Calculated properties

AuTa [P4/mmm], lattice parameters set to TaPt values by r2SCAN -> lowest optical phonon at the zone centre (negative if imaginary) 122.9 cm⁻¹
ordered Mg0.5Cd0.5S0.25Se0.75 [P3m1], biaxial ε_∥ = +2%, (11-20) plane by DD-r²SCANH -> calculated band gap 2.72 eV
Ag2AuZn [I4/mmm] by HSE06 (remark: doubtful: it includes the strain energy of another functional's geometry) -> formation energy -0.11 eV per atom
SrCaMgN6C6O6 [R3] by HSE06 -> bulk modulus 70 GPa